HSE06 on r²SCAN geometries gives an In atom (neighbours O at 2.12, 2.12, 2.31 and 2.32 Å; nearest metal Zn at 3.01 Å; 1.96 Å from the defect) with the most spin in its sphere at an O vacancy holding one H (charge 0; as H on metal; the missing O was bonded to 2 In and 2 Zn; nearest metals In at 2.0 Å, Zn at 2.1 Å, In at 2.2 Å, Zn at 2.2 Å and Zn at 3.5 Å) in amorphous phase of In-Ga-Zn-O with 1:1:2 cation stoichiometry (remark: not checked against measurements; a learned potential made the glass; this method's Ga and In couplings were 30 to 70% too small in two measured radicals; the isotropic part lacks core polarization; this form is never the stable one in HSE06) a ¹¹⁵In isotropic hyperfine coupling constant of 6035 MHz, a smallest-magnitude eigenvalue of the In-115 hyperfine matrix of 5936 MHz, a principal hyperfine parameter Aii of ¹¹⁵In (second largest in magnitude) of 5937 MHz and a largest-magnitude principal value of the ¹¹⁵In hyperfine tensor of 6232 MHz.
LAK on r²SCAN geometries predicts that an In atom (neighbours O at 2.11, 2.11, 2.12, 2.21 and 2.24 Å; nearest metal Ga at 2.97 Å; 4.84 Å from the defect) at an O vacancy with one H 3.3 Å away (charge 0; as H on metal; the missing O was bonded to 1 In, 1 Ga and 1 Zn; the metals nearest to the vacant site are In at 1.7 Å, Zn at 2.1 Å, In at 2.2 Å, Ga at 3.4 Å and In at 3.5 Å) in amorphous phase of In-Ga-Zn-O with 2:1:2 cation stoichiometry (remark: not checked against measurements; a learned potential made the glass; the isotropic part lacks core polarization; this form is never the stable one in HSE06) has a ¹¹⁵In isotropic hyperfine coupling constant of 43.3 MHz, a smallest-magnitude eigenvalue of the In-115 hyperfine matrix of 41.0 MHz, a principal hyperfine parameter Aii of ¹¹⁵In (second largest in magnitude) of 41.4 MHz and a largest-magnitude principal value of the ¹¹⁵In hyperfine tensor of 47.4 MHz.
HSE06 on r²SCAN geometries gives an In atom (neighbours O at 2.09, 2.09 and 2.18 Å; H at 2.00 Å; nearest metal In at 2.98 Å; 1.88 Å from the defect) with the most spin in its sphere at an O vacancy holding one H (charge 0; as H on metal; the missing O was bonded to 4 In; nearest metals In at 1.9 Å, In at 2.0 Å, In at 2.5 Å, In at 2.9 Å and In at 4.1 Å) in amorphous phase of In-Ga-Zn-O with 10:1:1 cation stoichiometry (remark: not checked against measurements; a learned potential made the glass; it may ionize in a larger cell; this method's Ga and In couplings were 30 to 70% too small in two measured radicals; the isotropic part lacks core polarization; this form is never the stable one in HSE06) a ¹¹⁵In isotropic hyperfine coupling constant of 1806 MHz, a smallest-magnitude eigenvalue of the In-115 hyperfine matrix of 1728 MHz, a principal hyperfine parameter Aii of ¹¹⁵In (second largest in magnitude) of 1739 MHz and a largest-magnitude principal value of the ¹¹⁵In hyperfine tensor of 1951 MHz.
HSE06 on r²SCAN geometries predicts that an In atom (neighbours O at 1.98, 2.03, 2.09 and 2.12 Å; nearest metal In at 3.22 Å; 5.45 Å from the defect) at an O vacancy (charge +1; the missing O was bonded to 2 In and 1 Zn; nearest metals In at 2.1 Å, Zn at 2.4 Å, Zn at 2.8 Å, Zn at 3.7 Å and Ga at 4.0 Å) in amorphous InGaZnO4 of low density (4.75 g/cm³) (remark: not checked against measurements; a learned potential made the glass; this method's Ga and In couplings were 30 to 70% too small in two measured radicals; the isotropic part lacks core polarization; this form is never the stable one in HSE06) has a ¹¹⁵In isotropic hyperfine coupling constant of 20.2 MHz, a smallest-magnitude eigenvalue of the In-115 hyperfine matrix of 17.7 MHz, a principal hyperfine parameter Aii of ¹¹⁵In (second largest in magnitude) of 18.4 MHz and a largest-magnitude principal value of the ¹¹⁵In hyperfine tensor of 24.6 MHz.
HSE06 on r²SCAN geometries gives an In atom (neighbours O at 2.10, 2.10, 2.20, 2.21, 2.26 and 2.34 Å; nearest metal Ga at 3.08 Å; 4.64 Å from the defect) at an O vacancy holding one H (charge 0; as H on metal; the missing O was bonded to 1 In and 2 Ga; nearest metals Ga at 1.7 Å, In at 2.1 Å, Ga at 2.4 Å, In at 3.0 Å and Ga at 3.6 Å) in amorphous In-Ga-O with In:Ga = 1:2 (remark: not checked against measurements; a learned potential made the glass; it may ionize in a larger cell; this method's Ga and In couplings were 30 to 70% too small in two measured radicals; the isotropic part lacks core polarization; this form is never the stable one in HSE06) a ¹¹⁵In isotropic hyperfine coupling constant of 88.0 MHz, a smallest-magnitude eigenvalue of the In-115 hyperfine matrix of 85.0 MHz, a principal hyperfine parameter Aii of ¹¹⁵In (second largest in magnitude) of 86.0 MHz and a largest-magnitude principal value of the ¹¹⁵In hyperfine tensor of 93.0 MHz.
LAK on r²SCAN geometries gives an In atom (neighbours O at 2.07, 2.18, 2.18, 2.20 and 2.32 Å; H at 2.00 Å; nearest metal In at 3.06 Å; 2.0 Å from the defect) at an O vacancy holding one H (charge 0; as H on metal; the missing O was bonded to 3 In; nearest metals In at 1.8 Å, In at 2.3 Å, In at 2.3 Å, Zn at 3.1 Å and In at 3.5 Å) in amorphous In-Zn-O with In:Zn = 2:1 (remark: not checked against measurements; a learned potential made the glass; it may ionize in a larger cell; the isotropic part lacks core polarization; this form is never the stable one in HSE06) a ¹¹⁵In isotropic hyperfine coupling constant of 299 MHz, a smallest-magnitude eigenvalue of the In-115 hyperfine matrix of 276 MHz, a principal hyperfine parameter Aii of ¹¹⁵In (second largest in magnitude) of 279 MHz and a largest-magnitude principal value of the ¹¹⁵In hyperfine tensor of 341 MHz.
LAK on r²SCAN geometries predicts that an In atom (neighbours O at 2.04, 2.09, 2.12, 2.16 and 2.37 Å; nearest metal In at 2.98 Å; 2.83 Å from the defect) at an O vacancy holding one H (charge 0; as H on metal; the missing O was bonded to 3 In; nearest metals In at 1.9 Å, In at 2.3 Å, In at 2.8 Å, In at 3.1 Å and Ga at 3.1 Å) in amorphous In-Ga-Zn oxide (In:Ga:Zn = 4:1:1) (remark: not checked against measurements; a learned potential made the glass; the structure isn't a minimum in HSE06; the isotropic part lacks core polarization; this form is never the stable one in HSE06) has a ¹¹⁵In isotropic hyperfine coupling constant of 107 MHz, a smallest-magnitude eigenvalue of the In-115 hyperfine matrix of 102 MHz, a principal hyperfine parameter Aii of ¹¹⁵In (second largest in magnitude) of 104 MHz and a largest-magnitude principal value of the ¹¹⁵In hyperfine tensor of 116 MHz.
r²SCAN predicts that an In atom (neighbours O at 2.06, 2.17, 2.19, 2.26, 2.28 and 2.34 Å; nearest metal Zn at 3.19 Å; 4.65 Å from the defect) at an O vacancy with one H 3.3 Å away (charge 0; as H on metal; the missing O was bonded to 1 Ga and 3 Zn; the metals nearest to the vacant site are Ga at 1.7 Å, In at 1.9 Å, Zn at 2.2 Å, Ga at 3.3 Å and In at 3.8 Å) in amorphous phase of In-Ga-Zn-O with 3:2:1 cation stoichiometry (remark: not checked against measurements; a learned potential made the glass; this method's Ga and In couplings were 30 to 70% too small in two measured radicals; the isotropic part lacks core polarization; this form is never the stable one in HSE06) has a ¹¹⁵In isotropic hyperfine coupling constant of 50.9 MHz, a smallest-magnitude eigenvalue of the In-115 hyperfine matrix of 48.5 MHz, a principal hyperfine parameter Aii of ¹¹⁵In (second largest in magnitude) of 48.7 MHz and a largest-magnitude principal value of the ¹¹⁵In hyperfine tensor of 55.7 MHz.
HSE06 on r²SCAN geometries gives an In atom (neighbours O at 2.10, 2.19, 2.20 and 2.51 Å; nearest metal Zn at 2.97 Å; 2.39 Å from the defect) with the most spin in its sphere at an O vacancy holding one H (charge 0; as H on metal; the missing O was bonded to 1 In and 2 Ga; nearest metals Ga at 1.8 Å, Ga at 2.0 Å, In at 2.4 Å, Zn at 3.3 Å and In at 3.6 Å) in amorphous phase of In-Ga-Zn-O with 1:3:2 cation stoichiometry (remark: not checked against measurements; a learned potential made the glass; this method's Ga and In couplings were 30 to 70% too small in two measured radicals; the isotropic part lacks core polarization; this form is never the stable one in HSE06) a ¹¹⁵In isotropic hyperfine coupling constant of 6759 MHz, a smallest-magnitude eigenvalue of the In-115 hyperfine matrix of 6674 MHz, a principal hyperfine parameter Aii of ¹¹⁵In (second largest in magnitude) of 6684 MHz and a largest-magnitude principal value of the ¹¹⁵In hyperfine tensor of 6919 MHz.
HSE06 on r²SCAN geometries predicts that an In atom (neighbours O at 2.07, 2.15, 2.22 and 2.23 Å; nearest metal Zn at 3.12 Å; 2.8 Å from the defect) with the most spin in its sphere at an O vacancy holding one H (charge 0; as H on metal; the missing O was bonded to 3 In; nearest metals In at 2.0 Å, In at 2.3 Å, Zn at 2.8 Å, In at 2.8 Å and Zn at 3.2 Å) in amorphous In-Zn oxide (In:Zn = 1:1) (remark: not checked against measurements; a learned potential made the glass; it may ionize in a larger cell; this method's Ga and In couplings were 30 to 70% too small in two measured radicals; the isotropic part lacks core polarization; this form is never the stable one in HSE06) has a ¹¹⁵In isotropic hyperfine coupling constant of 3218 MHz, a smallest-magnitude eigenvalue of the In-115 hyperfine matrix of 3146 MHz, a principal hyperfine parameter Aii of ¹¹⁵In (second largest in magnitude) of 3158 MHz and a largest-magnitude principal value of the ¹¹⁵In hyperfine tensor of 3349 MHz.
r²SCAN gives an In atom (neighbours O at 2.03, 2.05, 2.07 and 2.07 Å; nearest metal Ga at 3.15 Å; 4.77 Å from the defect) at an O vacancy (charge +1; the missing O was bonded to 3 Ga; nearest metals Ga at 1.8 Å, Ga at 2.1 Å, Ga at 3.0 Å, Zn at 3.1 Å and Ga at 3.5 Å) in amorphous phase of In-Ga-Zn-O with 1:4:1 cation stoichiometry (remark: not checked against measurements; a learned potential made the glass; this method's Ga and In couplings were 30 to 70% too small in two measured radicals; the isotropic part lacks core polarization; this form is never the stable one in HSE06) a ¹¹⁵In isotropic hyperfine coupling constant of 194 MHz, a smallest-magnitude eigenvalue of the In-115 hyperfine matrix of 190 MHz, a principal hyperfine parameter Aii of ¹¹⁵In (second largest in magnitude) of 191 MHz and a largest-magnitude principal value of the ¹¹⁵In hyperfine tensor of 200 MHz.
LAK on r²SCAN geometries predicts that an In atom (neighbours O at 2.09, 2.14, 2.20, 2.26, 2.31 and 2.33 Å; H at 2.17 Å; nearest metal Ga at 2.92 Å; 2.17 Å from the defect) at an O vacancy with one H 3.3 Å away (charge 0; as H on metal; the missing O was bonded to 3 Ga; the metals nearest to the vacant site are Ga at 1.4 Å, Ga at 1.8 Å, Ga at 2.2 Å, Ga at 3.2 Å and Ga at 3.6 Å) in amorphous In-Ga-O with In:Ga = 1:5 (remark: not checked against measurements; a learned potential made the glass; the isotropic part lacks core polarization; this form is never the stable one in HSE06) has a ¹¹⁵In isotropic hyperfine coupling constant of 72.0 MHz, a smallest-magnitude eigenvalue of the In-115 hyperfine matrix of 69.0 MHz, a principal hyperfine parameter Aii of ¹¹⁵In (second largest in magnitude) of 69.3 MHz and a largest-magnitude principal value of the ¹¹⁵In hyperfine tensor of 77.7 MHz.